When an O atom (bonded to 1 In and 2 Ga; 2.91 Å from the defect) at interstitial H (charge -1; as H on metal; nearest metals Ga at 1.6 Å, Zn at 1.7 Å, In at 3.3 Å, Ga at 3.4 Å and In at 3.4 Å) in reduced-density amorphous InGaZnO4 (ρ = 5.24 g cm⁻³) is calculated with LAK on r2SCAN geometries (remark: such values missed their lab check; a learned potential made the glass; usually not the lowest form at this charge), the quadrupole coupling C_Q of ¹⁷O is 4.54 MHz.